| Compound | Case | Method | Result |
|---|---|---|---|
| second intermediate in the aqueous cleavage of the Si-N bond of Si(OH)3-NHSiH3 (a cluster model of silicon nitride) by water (helped by H2PO4⁻) | 3 further explicit waters, etchant at 1 mol/L, associative path; at this point: adduct | B3LYP-D4/C-PCM | d(Si–N) for the bond to the leaving group 2.038 Å |
| transition state of the gas-phase reaction Si(CH3)2(N(CH3)2)2 + Si(OH)(NH2)3 → Si(CH3)2(N(CH3)2)(OSi(NH2)3) + HN(CH3)2 | singlet path; second reactant: a molecular model of a silanol on nitride; surface modeled: silicon nitride | ωB97X-D3(BJ) | d(Si–N) of the breaking bond 1.90 Å; Mayer bond order for the Si-N bond being cleaved 0.73; d(H–O) of the breaking bond 1.56 Å; Mayer bond order for the H-O bond being cleaved 0.18; Si···O separation in the nascent bond 2.35 Å; Mayer bond index for the forming Si-O bond 0.30 |